| Formula | Symmetry | Case | Method | Result |
|---|---|---|---|---|
| orthorhombic black P | - | T = 600 K | r2SCAN+rVV10 | median v_g of heat-carrying phonons along the κ_max direction 3.5 km/s; median relaxation time of heat-carrying phonons along the highest-κ direction 9.4 ps |
| monoclinic Se2S | C2, monoclinic | T = 600 K | r2SCAN+rVV10 | median speed of heat-carrying phonons along the lowest-κ direction 1.0 km/s; median relaxation time of heat-carrying phonons along the lowest-κ direction 2.4 ps |
| monoclinic KCr3S5 (potassium chromium sulfide) | C2/m, monoclinic | T = 600 K | DFT-r2SCAN | median v_g of heat-carrying phonons along the κ_max direction 2.2 km/s; median relaxation time of heat-carrying phonons along the highest-κ direction 2.9 ps |
| rhombohedral KLuS2 (potassium lutetium sulfide) | R-3m, rhombohedral | T = 600 K | DFT-r2SCAN | median v_g of heat-carrying phonons along the κ_max direction 1.6 km/s; median relaxation time of heat-carrying phonons along the highest-κ direction 5.1 ps |
| monoclinic PtSnSe4 (platinum tin selenide) | C2/m, monoclinic | T = 300 K | r2SCAN+rVV10 | median v_g of heat-carrying phonons along the κ_max direction 2.1 km/s; median relaxation time of heat-carrying phonons along the highest-κ direction 29 ps |
| tetragonal AlSrGeF | P4/nmm, tetragonal | T = 600 K | DFT-r2SCAN | median speed of heat-carrying phonons along the lowest-κ direction 1.9 km/s; median relaxation time of heat-carrying phonons along the lowest-κ direction 12 ps |
| orthorhombic CaInAlS4 (calcium indium aluminum sulfide) | Cmcm, orthorhombic | T = 300 K | DFT-r2SCAN | median v_g of heat-carrying phonons along the κ_max direction 2.2 km/s; median relaxation time of heat-carrying phonons along the highest-κ direction 12 ps |
| rhombohedral InS (indium sulfide) | R-3m, rhombohedral | T = 300 K | r2SCAN+rVV10 | median speed of heat-carrying phonons along the lowest-κ direction 1.1 km/s; median relaxation time of heat-carrying phonons along the lowest-κ direction 83 ps |
| hexagonal ordered MoSe0.5S1.5 | P-6m2, hexagonal | T = 600 K | r2SCAN+rVV10 | median speed of heat-carrying phonons along the lowest-κ direction 1.6 km/s; median relaxation time of heat-carrying phonons along the lowest-κ direction 75 ps |
| rhombohedral BeTe (beryllium telluride) | R-3m, rhombohedral | T = 300 K | r2SCAN+rVV10 | median speed of heat-carrying phonons along the lowest-κ direction 1.2 km/s; median relaxation time of heat-carrying phonons along the lowest-κ direction 74 ps |
| K2MnSe2 | Ibam | at 300 K | r2SCAN+rVV10 | median speed of heat-carrying phonons along the lowest-κ direction 1.3 km/s; median relaxation time of heat-carrying phonons along the lowest-κ direction 10 ps |
| tetragonal CuAgPO4 | I-4, tetragonal | T = 300 K | DFT-r2SCAN | median v_g of heat-carrying phonons along the κ_max direction 1.6 km/s; median relaxation time of heat-carrying phonons along the highest-κ direction 4.2 ps |
| β-Y2NCl3 | C2/m, monoclinic | T = 600 K | DFT-r2SCAN | median speed of heat-carrying phonons along the lowest-κ direction 1.2 km/s; median relaxation time of heat-carrying phonons along the lowest-κ direction 7.0 ps |
| monoclinic PrB3O6 | C2/c, monoclinic | T = 600 K | DFT-r2SCAN | median v_g of heat-carrying phonons along the κ_max direction 3.2 km/s; median relaxation time of heat-carrying phonons along the highest-κ direction 0.60 ps |
| Co3(C2O4)(SeO3)2 | C2/m | at 600 K | r2SCAN+U | median speed of heat-carrying phonons along the lowest-κ direction 1.6 km/s; median relaxation time of heat-carrying phonons along the lowest-κ direction 2.9 ps |
| monoclinic MnSnSe4 (manganese tin selenide) | P2/m, monoclinic | T = 600 K | r2SCAN+rVV10 | median v_g of heat-carrying phonons along the κ_max direction 2.0 km/s; median relaxation time of heat-carrying phonons along the highest-κ direction 9.3 ps |
| BiCuP2Se6 | R-3 | at 300 K | r2SCAN+rVV10 | median v_g of heat-carrying phonons along the κ_max direction 1.2 km/s; median relaxation time of heat-carrying phonons along the highest-κ direction 13 ps |
| CsSc5S8 | C2/m | at 600 K | DFT-r2SCAN | median speed of heat-carrying phonons along the lowest-κ direction 1.7 km/s; median relaxation time of heat-carrying phonons along the lowest-κ direction 7.4 ps |
| triclinic CuAuF4 (copper gold fluoride) | P-1, triclinic | T = 300 K | DFT-r2SCAN | median v_g of heat-carrying phonons along the κ_max direction 1.3 km/s; median relaxation time of heat-carrying phonons along the highest-κ direction 4.0 ps |
| orthorhombic GeS2 | Fdd2, orthorhombic | T = 300 K | r2SCAN+rVV10 | median speed of heat-carrying phonons along the lowest-κ direction 1.2 km/s; median relaxation time of heat-carrying phonons along the lowest-κ direction 9.7 ps |
| tetragonal Ta2Se (tantalum selenide) | P4/nmm, tetragonal | T = 600 K | r2SCAN+rVV10 | median v_g of heat-carrying phonons along the κ_max direction 1.6 km/s; median relaxation time of heat-carrying phonons along the highest-κ direction 6.4 ps |
| BaMn(BO3)2 | R-3 | at 600 K | r2SCAN+U | median speed of heat-carrying phonons along the lowest-κ direction 2.3 km/s; median relaxation time of heat-carrying phonons along the lowest-κ direction 9.7 ps |
| Na2Ti3O7 | P21/m | at 300 K | DFT-r2SCAN | median v_g of heat-carrying phonons along the κ_max direction 2.4 km/s; median relaxation time of heat-carrying phonons along the highest-κ direction 0.54 ps |
| monoclinic BaCuCrTe3 (barium copper chromium telluride) | P21/m, monoclinic | T = 600 K | r2SCAN+rVV10 | median speed of heat-carrying phonons along the lowest-κ direction 1.1 km/s; median relaxation time of heat-carrying phonons along the lowest-κ direction 8.6 ps |
| monoclinic VO5As | P21/c, monoclinic | T = 300 K | r2SCAN+rVV10 | median v_g of heat-carrying phonons along the κ_max direction 2.6 km/s; median relaxation time of heat-carrying phonons along the highest-κ direction 8.8 ps |
| orthorhombic GaRhSe3 (gallium rhodium selenide) | Pnma, orthorhombic | T = 600 K | r2SCAN+rVV10 | median v_g of heat-carrying phonons along the κ_max direction 1.8 km/s; median relaxation time of heat-carrying phonons along the highest-κ direction 13 ps |
| Pr2Mn2O3Se2 | I4/mmm | at 300 K | DFT-r2SCAN | median speed of heat-carrying phonons along the lowest-κ direction 1.3 km/s; median relaxation time of heat-carrying phonons along the lowest-κ direction 4.6 ps |
| SeO2 | P42/mbc | at 300 K | r2SCAN+rVV10 | median v_g of heat-carrying phonons along the κ_max direction 2.6 km/s; median relaxation time of heat-carrying phonons along the highest-κ direction 1.7 ps |
| D022 Al3Ti | I4/mmm, tetragonal | T = 300 K | DFT-r2SCAN | median speed of heat-carrying phonons along the lowest-κ direction 3.2 km/s; median relaxation time of heat-carrying phonons along the lowest-κ direction 9.1 ps |
| gamma′-GaSe | R-3m | at 300 K | r2SCAN+rVV10 | median v_g of heat-carrying phonons along the κ_max direction 1.8 km/s; median relaxation time of heat-carrying phonons along the highest-κ direction 46 ps |
| SbP5 | Cm | at 300 K | r2SCAN+rVV10 | median speed of heat-carrying phonons along the lowest-κ direction 0.74 km/s; median relaxation time of heat-carrying phonons along the lowest-κ direction 7.4 ps |
| monoclinic MnB2O4 | C2/c, monoclinic | T = 600 K | r2SCAN+U | median speed of heat-carrying phonons along the lowest-κ direction 2.5 km/s; median relaxation time of heat-carrying phonons along the lowest-κ direction 2.5 ps |